We ran DFT-r2SCAN on Ir3 Pd1 Si4 Sr2 (P4̄m2) and found that its partial DOS of Sr 4d states at EF per eV and Sr atom is 0.52, its partial DOS of Ir 5d states at EF per eV and Ir atom is 0.62, its partial DOS of Pd 4d states at EF per eV and Pd atom is 0.39 and its partial DOS of Si 3p states at EF per eV and Si atom is 0.48.

When Cr1 Se8 Ti4 (C2/m) is calculated with DFT-r2SCAN, the partial DOS of Cr 3d states at EF per eV and Cr atom is 0.51, the partial DOS of Ti 3d states at EF per eV and Ti atom is 0.86 and the partial DOS of Se 4p states at EF per eV and Se atom is 0.083.

When La2MgPt3Zn4 (P-4m2) is calculated with DFT-r2SCAN, the partial DOS of La 5d states at EF per eV and La atom is 0.93, the partial DOS of La 4f states at EF per eV and La atom is 0.11, the partial DOS of Pt 5d states at EF per eV and Pt atom is 0.20 and the partial DOS of Zn 3d states at EF per eV and Zn atom is 0.008.

We ran r2SCAN+U on Ni5MnO4(BO3)2 (Pmc21) and found that its partial DOS of Ni 3d states at EF per eV and Ni atom is 0.15, its partial DOS of Mn 3d states at EF per eV and Mn atom is 0.52, its partial DOS of B 2p states at EF per eV and B atom is 0.005 and its partial DOS of O 2p states at EF per eV and O atom is 0.20.